DFT results

atomic H on C6H6-precovered Mo(110) (2.3 C6H6/nm²), 1.75 nm² surface supercell by rev-vdW-DF2 (remark: this method missed its lab check on clean surfaces) → energy of formation from H2(g) -0.68 eV
RhHF5 adsorbed on Rh(111) by rev-vdW-DF2 (remark: this method missed its lab check) → reaction energy of formation from solid rhodium, gaseous HF and gaseous H2 2.25 eV
borophosphosilicate glass with a 3:2:14 molar ratio of boron to phosphorus to silicon (model composition Si28B6P4O75), one N2 molecule by rev-vdW-DF2 on r2SCAN+rVV10 geometries (remark: not checked against measurements; the glass is a bond-switching model) → dissolution energy at the most favourable site (referenced to the free gas, negative for binding, 5-cell median) -0.20 eV
aqueous-phase conversion of [SiO(OH)3]⁻ to [Si(C2O4)(OH)3]⁻ by C2H2O4 with release of H2O, ligand, in any protonation state: oxalate by ωB97M-V/C-PCM//B3LYP-D4 with no outer waters (remark: not checked against measurements, and ωB97M-V/SMD's mean absolute error on binding constants is 8.1 log units) → log10 equilibrium constant (25 °C) 15.6
clean Ru(0001), full inhibitor layer of butyltrihydroxysilane (bound by Si(nBu)(OH)3 → SiC4H11O3* + ½ H2), 1.57 nm² slab cell, inhibitor loading 5.1 molecules/nm² by RPBE//r2SCAN+rVV10 (remark: r2SCAN+rVV10 missed its lab check on layers' densities and losses) → average reaction energy per molecule 0.31 eV, reaction energy for re-adsorption of the most weakly bound molecule 1.22 eV
SiFI adsorbed on CoSi(100) exposing both Co and Si atoms by RPBE//rev-vdW-DF2 (remark: the same calculation in rev-vdW-DF2 missed its lab check) → formation energy relative to HF(g), SiH4(g), HI(g) and H2(g) -2.39 eV
c-silicon, (V_Si–As_Si) defect complex, Q = 0, S = 1/2, point group ~Cs by r2SCAN on HSE06 geometries → summed spin population Σρ(As) 0.01 electrons, summed spin population Σρ(Si) 0.99 electrons
bimolecular surface step on Al/Ni-terminated NiAl(110) that takes Ni(tmeda)Cl2* + AlCl2* to Ni(tmeda)Cl* + AlCl3*, tmeda: tetramethylethylenediamine by r2SCAN+rVV10//rev-vdW-DF2 (remark: this method puts whole depositions too far uphill) → energy change of the surface reaction, each species adsorbed on its own -0.84 eV
bare RuAl(110), Ru atom (in C10H9Ru; bonded to 8 C, and to 2 Al and 2 Ru of the surface) of reacted RuCp2 (split into C10H9Ru (on Al and Ru) and H (on Ru)), coverage 1.00 per nm² by r2SCAN+rVV10 (remark: other products may be lower) → height above the topmost non-hydrogen atom of the adsorbate-free surface 2.3 Å
appearance of Br⁺ from gaseous GeClBr2 under electron impact (co-products: GeClBr + 2 e⁻) by ωB97M-V//ωB97X-D3(BJ) (remark: not checked against measurements) → thermochemical reaction threshold ΔE(0 K) 13.03 eV
aqueous reaction H3PO4 + [B(OH)3(OSiH3)]⁻ → [P(O)(OH)2(OB(OH)3)]⁻ + SiH3(OH), purely implicit solvation in pure water, undissociated molecules at 1 M by ωB97M-V/SMD//B3LYP-D4 (remark: checked against only a few measurements) → reaction Gibbs energy ΔrG at 25 °C -42.2 kJ mol⁻¹, electronic reaction energy ΔE -52.0 kJ mol⁻¹
an O vacancy in amorphous In-Ga oxide (In:Ga = 1:5), 180-atom sample no. 2 by DD-PBE0 + transition-state theory with r2SCAN prefactors (remark: a learned potential made the glass; not checked against measurements) → log10 D (cm²/s) at 100 °C, EF at the CBM, with trapping in charge state 0 -36.7, log10 D (cm²/s) at 200 °C, EF at the CBM, with trapping in charge state 0 -29.3, log10 D (cm²/s) at 300 °C, EF at the CBM, with trapping in charge state 0 -24.5, log10 D (cm²/s) at 400 °C, EF at the CBM, with trapping in charge state 0 -21.1